{"formula": "Ga2Bi2Se5", "sg": "P-3m1", "xc": "LDA", "remark": "doubtful: it includes the strain energy of another functional's geometry", "formation energy per atom [eV per atom]": -0.35}
{"formula": "Ag2Zn2AlGaTe6", "sg": "P1", "xc": "r²SCAN+D4", "formation energy per atom [eV per atom]": -0.41}
{"formula": "β-HgS", "xc": "r2SCAN", "remark": "doubtful: it includes the strain energy of another functional's geometry", "formation energy per atom [eV per atom]": -0.25, "expt.": "formation enthalpy -53.56 kJ/mol (black, 298 K)"}
{"formula": "C4H12Cl2CuN20", "sg": "P4nc", "xc": "rVV10", "formation energy per atom [eV per atom]": -0.03}